{"compound": "Si(111) with one H on each top Si atom", "system": "etch step (*Si)2SiF2 + HCl(g) → (*Si)SiClF2 + *SiH (HCl breaking the Si-Si back bond; once the site has reacted with 1 HF), 1.15 nm² surface cell", "method": "RPBE//r2SCAN+rVV10", "remark": "not checked against measurements", "E_ads before reaction (negative = bound) [eV]": 0.00, "E(product) − E(separated reactants) [eV]": -0.13}
{"compound": "TiB2", "space_group": "P6/mmm", "system": "interstitial Ru", "method": "optB86b-vdW on r2SCAN geometries", "remark": "not checked against measurements; may not be converged with the cell's size", "dissolution energy of Ru, referenced to bulk Ru [eV]": 10.67}
{"compound": "bare (110) face of tungsten", "system": "reaction Hf(NMe2)4 → C8H23HfN4* + H* (by C-H scission; Hf(NMe2)4 = tetrakis(dimethylamido)hafnium) at a full inhibitor layer of thiophene (bound by thiophene → C4H4S*; 2.7 per nm²), less one molecule per cell,, 1.48 nm² supercell", "method": "r2SCAN+rVV10", "transition-state C–H distance (reacting atoms) [Å]": 1.68, "transition-state H–W distance (reacting atoms) [Å]": 1.82, "transition-state C–W distance (reacting atoms) [Å]": 2.60}
{"compound": "4H-silicon carbide", "system": "carbon divacancy (VC–VC), C(h) and C(k) sites, total magnetization 0 μ_B (q = +2) and 1 μ_B (q = +1)", "method": "HSE06", "remark": "such energies were too low in their lab check", "vertical optical emission energy, conduction band to defect, charge +2 before capture [eV]": 1.29, "vertical photoionisation energy for electron release from charge state +1 [eV]": 2.38, "vertical luminescence energy for valence-band hole capture, initial defect charge +1 [eV]": 0.76, "vertical photoionisation energy for hole release from charge state +2 [eV]": 1.85}
{"compound": "gallium antimonide (GaSb)", "space_group": "F-43m", "system": "perfect dislocation of pure screw character, Burgers vector 1/2⟨110⟩, line along ⟨110⟩, core structure: shuffle set, in the middle of a six-membered ring, dipole array with cores 21 Å apart", "method": "dielectric-dependent r2SCAN hybrid on r2SCAN geometries", "remark": "the same calculation in r2SCAN missed its lab check; the lowest core is split in two, so its energy depends on the cell", "E_core − E_core(lowest structure in r2SCAN) [eV/Å]": 0.108}
{"compound": "substrate-free Hf0.5Zr0.5O2 film 6 cation layers thick, cut parallel to the (001) plane of the tetragonal P42/nmc crystal", "system": "indexed using lattice parameters 3.6, 3.6 and 5.2 Å, alternating planes of hafnium and zirconium, uptake of 1 NH3 per 26 Å² cell on each face", "method": "r2SCAN+rVV10", "remark": "not checked against measurements; the film left that phase as it relaxed, and what it became depends on the search", "expansion (+) or contraction (−) of the 1–2 cation layer spacing relative to bulk (numbering starts at the outermost layer, both faces averaged) [%]": 3.2, "expansion (+) or contraction (−) of the 2–3 cation layer spacing relative to bulk (numbering starts at the outermost layer, both faces averaged) [%]": 3.6, "expansion (+) or contraction (−) of the 3–4 cation layer spacing relative to bulk (numbering starts at the outermost layer, both faces averaged) [%]": 2.9}
{"compound": "solution-phase reaction H2O2 + GeH(OH)(GeH3)2 → H2O + Ge(OH)2(GeH3)2 (solvent: water)", "system": "solutes in molecular (undissociated) form, 1 M in pure water, implicit solvation only", "method": "ωB97M-V/C-PCM//B3LYP-D4", "remark": "checked against only a few measurements", "reaction free energy at 25 °C [kJ/mol]": -368.3}
{"compound": "alpha-aluminum oxide", "system": "hydrogen-chlorine pair (H_i–Cl_O), charge 0, atom: Al with 1 H at 1.54 Å, 4 O at 1.79 to 2.30 Å and 1 Cl at 2.38 Å, 1.5 Å from the defect", "method": "HSE06 ΔSCF on r2SCAN geometries", "remark": "such values missed their lab check, which had only other elements", "ΔBE(Al 2p) vs. defect-free bulk [eV]": -0.22}